DFT results

Crystal & Symmetry & Method & Calculated bandgap [eV] \\
\hline
LaBi2As & C2/m & LDA & 0.0 \\
BaRu2Sn2 & I4/mmm & GGA-PBEsol & 0.0 \\